First-principles data

1. monoclinic As1 Cr1 O5 [P21/c, monoclinic]: r2SCAN+U+rVV10 mean Bader basin volume (Cr) 6.5 Å³, mean Bader basin volume (As) 7.5 Å³, mean Bader basin volume (O) 12.8 Å³
2. tetragonal As2 O1 Sr1 Ti2 [P4/mmm, tetragonal]: DFT (r2SCAN) mean Bader basin volume (Sr) 20.0 Å³, mean Bader basin volume (Ti) 9.9 Å³, mean Bader basin volume (As) 31.5 Å³, mean Bader basin volume (O) 12.2 Å³
3. PdScF6 [P-1]: DFT (r2SCAN) mean Bader basin volume (Pd) 12.1 Å³, mean Bader basin volume (Sc) 8.2 Å³, mean Bader basin volume (F) 14.6 Å³
4. orthorhombic ordered BaTe0.75Se0.25 [Pmmm, orthorhombic]: r2SCAN+rVV10 mean Bader basin volume (Ba) 29.6 Å³, mean Bader basin volume (Te) 55.2 Å³, mean Bader basin volume (Se) 47.5 Å³